Simulation summary

Within r2SCAN+rVV10//rev-vdW-DF2, the reaction Rh(hfac)(CO)2* → Rh(hfac)(CO)* + CO* on Rh(211) precovered with 4.5 Si per nm² (1.78 nm² cell, hfac: hexafluoroacetylacetonate) (remark: the same calculation in rev-vdW-DF2 missed its lab check on clean surfaces' barriers; DFT didn't follow the whole path; the slab's lower magnetic state isn't used; it binds differently on the clean surface) is found to have an energy of the transition state less that on the clean surface, both relative to the gas of 0.59 eV.

the reaction EtCpH* → (EtCp)* + H* on Ni/Si-terminated NiSi(111) precovered with 1.9 (EtCp) per nm² (1.54 nm² cell, EtCpH: 1-ethylcyclopentadiene) was studied in rev-vdW-DF2 (remark: this method missed its lab check on clean surfaces' barriers; the clean surface's cell may differ in width), where its energy of the transition state less that on the clean surface, both relative to the gas equals 0.18 eV.

Within rev-vdW-DF2, the reaction Ti(CH3)Cl3* + H* → Ti(CH3)Cl2* + HCl* on Si-terminated C54-TiSi2(111) precovered with 17.6 H per nm² (1.36 nm² cell) (remark: this method missed its lab check on clean surfaces' barriers; the layer has a lower arrangement that the search missed; the barrier may be far too high, as the path may not begin at the reactant's lowest pose; the surface itself rearranges; the layer rearranges into a higher form than its reference, and a lower one may exist; the search may have missed a lower arrangement of the layer; may include a further rebuilding of the surface) is found to have an energy of the transition state less that on the clean surface, both relative to the gas of 1.96 eV.

the HCOOH* → CHOH* + O* step on an Ru(10-15) slab with 2.4 Me-amd per nm² already adsorbed (1.69 nm² cell, Me-amd: N,N'-dimethylacetamidinate) was studied in rev-vdW-DF2 (remark: this method missed its lab check on clean surfaces' barriers; the clean surface was searched harder than the layer; the clean surface's cell may differ in width), where its energy of the transition state less that on the clean surface, both relative to the gas equals 0.37 eV.

N$_2$O* → NO* + N* on Cp-precovered Mo(110) (2.3 Cp/nm²) (slab cell with a surface area of 1.75 nm²) was studied in rev-vdW-DF2 (remark: this method missed its lab check on clean surfaces' barriers; the clean surface's cell may differ in width; the clean surface's value is doubtful), where its energy of the transition state less that on the clean surface, both relative to the gas equals -0.40 eV.

the reaction Al(CH3)3* → Al(CH3)2* + CH3* on Al-terminated γ-TiAl(110) precovered with 4.4 N(CH3)2 per nm² (slab cell with a surface area of 1.37 nm²) was studied in rev-vdW-DF2 (remark: this method missed its lab check on clean surfaces' barriers; the saddle has no imaginary mode on a rigid slab; the layer rearranges into a higher form than its reference, and a lower one may exist; it binds differently on the clean surface), where its energy of the transition state less that on the clean surface, both relative to the gas equals 1.93 eV.

Within rev-vdW-DF2, IrF$_6$* → IrF$_5$* + F* on Ir(211) precovered with 3.7 Al/nm² (slab cell with a surface area of 1.09 nm²) (remark: this method missed its lab check on clean surfaces' barriers; the surface itself rearranges; the clean surface was searched harder than the layer; the clean surface's value is doubtful; it binds differently on the clean surface) is found to have an energy of the transition state less that on the clean surface, both relative to the gas of -2.57 eV.

the decomposition of surface-bound SiH$_4$ to surface-bound SiH$_3$ and H on Si-terminated MnP-type RhSi(011) (b < a < c) bearing a Cl precoverage of 8.8 per nm² (slab cell with a surface area of 1.58 nm²) was studied in rev-vdW-DF2 (remark: this method missed its lab check on clean surfaces' barriers; the saddle is mainly another motion than the bond's breaking; it binds differently on the clean surface), where its energy of the transition state less that on the clean surface, both relative to the gas equals 0.44 eV.

Within rev-vdW-DF2, IrF$_6$* → IrF$_5$* + F* on Al/Ir-terminated IrAl(110) with 6.8 preadsorbed CH$_3$ per nm² (slab cell with a surface area of 1.02 nm²) (remark: this method missed its lab check on clean surfaces' barriers; the saddle has no imaginary mode on a rigid slab; it binds differently on the clean surface) is found to have an energy of the transition state less that on the clean surface, both relative to the gas of 0.40 eV.

Within optB88-vdW//rev-vdW-DF2, the reaction Ni(CH2CHCH2)(Cp)* → Ni(CH2CHCH2)* + (Cp)* on Al/Ni-terminated NiAl(110) precovered with 3.0 (Cp) per nm² (1.64 nm² cell) (remark: the same calculation in rev-vdW-DF2 missed its lab check on clean surfaces' barriers; the barrier may be too high, as the path starts above the reactants' lowest state; DFT didn't follow the whole path; the clean surface's cell may differ in width; the clean surface's value is doubtful) is found to have an energy of the transition state less that on the clean surface, both relative to the gas of 0.87 eV.